Computed values

DFT (LDA) predicts that cubic barium tin oxide (#221) has a density of 7.327 g/cm^3, a mean nearest-neighbour distance of 2.220 Å and a mean Sn–neighbor distance (6 nearest neighbors) of 2.050 Å. Measurements on it find a density of 7.232 g/cm³ (perovskite type, X-ray cell volume).
mBJ predicts that Pb₄HfZrTi₂O₁₂ (#107) has a theoretical band gap of 3.18 eV.
DFT-PBEsol gives an InBAsP(100) slab (#31) (5.5 Å film) a conduction band minimum below the vacuum level of 4.76 eV.
HSE06@PBE predicts that a nanosheet of BiSbSeTe₂ (#160) (2 layers) (remark: doubtful) has an ionization potential of 4.93 eV.
SevenNet-0+D3(BJ) (machine-learned potential) gives the (001) surface of MgZnO2 (I41/amd) (8.6 Å film) a surface energy of 1.12 J/m².
r2SCAN+rVV10 predicts that gold replacing nickel (AuNi) in nickel iron antimonide NiFeSb (#160) (1 in 8) (remark: doubtful) has a net μ_spin per cell of 0.082 μ_B and a maximum atom-resolved spin moment of 3.311 μ_B.
DFT-PBEsol gives HfZrGe₂O₈ (#82) a density of 7.293 g/cm^3, a mean nearest-neighbour distance of 1.838 Å, a cell length a of 4.855 Å, a c lattice constant of 10.49 Å, a mean Hf–neighbor distance (8 nearest neighbors) of 2.179 Å and a mean Zr–neighbor distance (8 nearest neighbors) of 2.196 Å.
DFT-PBEsol gives the (112̄0) surface of hafnium tungsten nitride HfWN₂ (#187) (5.8 Å film) a surface energy of 2.71 J/m².
SCAN predicts that bromine replacing sulfur (BrS) (site 2 of 3) in TiSn₃S₄Se₄ (#8) (1 in 8) (remark: doubtful: it includes the strain energy of another functional's geometry) has a substitution energy E_sub of -0.74 eV.
rev-vdW-DF2 predicts that the hafnium niobium sulfide HfNbS₄ (#10) has a bulk modulus of 47 GPa.
DFT (LDA) predicts that germanium replacing silicon (GeSi) in fluorite-type cobalt disilicide (1 in 16) (remark: doubtful: it includes the strain energy of another functional's geometry) has a substitution energy E_sub of 0.82 eV.
SevenNet-0 (machine-learned potential) gives a Ga₂AlP₂As(112̄0) slab (#156) (7.9 Å film) a surface energy of 0.68 J/m².
PET-OMAD-S (machine-learned potential) gives ordered TaAs₀.₇₅P₀.₂₅ (#5) a formation energy from the elements of -0.70 eV per atom.
r2SCAN+D3(BJ)-ATM predicts that HfSnGeSiO₈ (#44) has a volume per atom of 10.4 Å³/atom.
DFT-r2SCAN predicts that an ordered In₀.₅Ga₀.₅As(100) slab (#31) (16.5 Å film) has a surface energy of 0.50 J/m².
mBJ predicts that CdSnAsP (#9) has a m_e* of 0.07 m₀.
DFT-PBE gives a sheet of HfSnS3Se (Cm) (1 layer) (remark: doubtful: it includes the strain energy of another functional's geometry) a formation energy from the elements of -0.87 eV per atom.
PET-OMAD-S (machine-learned potential) predicts that a neutral Al vacancy (site 5 of 5) in WMoAl10 (P312) (36-atom cell, from the pure elements) has a formation energy E_f of 1.57 eV.
rev-vdW-DF2 gives the (010) surface of cobalt tungsten phosphide CoWP (#62) (7.4 Å film) a work function Φ of 5.07 eV.
GFN1-xTB (tight binding) predicts that a neutral tin vacancy (VSn) in SnGe₆C (#156) (32-atom cell) has a N(E) within ~0.4 eV of E_F of 0.281 states/eV per atom.
DFT-r2SCAN gives a neutral Ge interstitial in Ge3Si (P3m1) (36-atom cell) a theoretical electronic gap between occupied and empty levels of 0.000 eV.
DFT-PBE predicts that iodine replacing tellurium (ITe) (next to 3 Nb) in niobium tungsten telluride NbWTe₄ (#187) (1 in 16) has a N(E) within ~0.4 eV of E_F of 0.336 states/eV per atom.
TPSS gives a neutral O vacancy (site 3 of 4) in Hf4SnGeSi2O16 (P-4m2) (24-atom cell) a theoretical widest band gap in the vicinity of the Fermi level of 2.304 eV and a theoretical electronic gap between occupied and empty levels of 2.304 eV.
DFT-HSE06 predicts that the (11-20) surface of RbLi2H3 (P-3m1) (8.3 Å film) (remark: doubtful: the cells may differ in a second way, such as a distortion that only some of them made, so their differences needn't come from the stated change) has a theoretical direct gap E_g,dir of 3.349 eV.